DFT results

Formula	Space group	Method	Atomic volume [Å3/atom]
Hf2CSi	Pmmn	PET-MAD-S 1.6 (machine-learned potential)	15.6